Simulation summary

According to LAK on r2SCAN geometries, an O vacancy holding one H (charge 0; as H on metal; the missing O was bonded to 1 In and 2 Zn; nearest metals Zn at 1.9 Å, In at 2.4 Å, Zn at 2.9 Å, Ga at 3.1 Å and Ga at 3.4 Å) in low-density a-InGaZnO4 (ρ = 5.24 g/cm³) (remark: not checked against measurements; a learned potential made the glass; the structure isn't a minimum in HSE06; this form is never the stable one in HSE06) has an In, Ga and H hyperfine-induced ESR width (SD of the full spectrum about its centre) of 47.9 mT, a standard deviation of the complete electron paramagnetic resonance line shape from hyperfine coupling to all indium, gallium and hydrogen nuclei but the single largest contributor of 33.5 mT and a spin participation ratio (as a fraction of a cell of about 170 atoms) of 0.043.